First-principles data

We ran r2SCAN+U on HfTi2O3 (No. 174) and found that its volume is 11.3 A^3/atom.

When GdBiCr2O6 (No. 31) is calculated with DFT-r2SCAN, the volume is 11.4 A^3/atom.

We ran r2SCAN+U on Rb5Cu5O8(O2)2 (No. 12) and found that its volume is 21.9 A^3/atom.

When LiAgGa2Te4 (No. 121) is calculated with r2SCAN+rVV10, the volume is 29.5 A^3/atom.

When In3SnO6 (R3) is calculated with r2SCAN+rVV10, the volume is 12.9 A^3/atom.

We ran DFT-PBEsol on VCrGa2 (No. 139) and found that its volume is 13.3 A^3/atom.

We ran r2SCAN+rVV10 on CsRb2VTe4 (No. 19) and found that its volume is 41.4 A^3/atom.

We ran DFT-r2SCAN on Zr3Pt3Sb4 (No. 220) and found that its volume is 21.1 A^3/atom.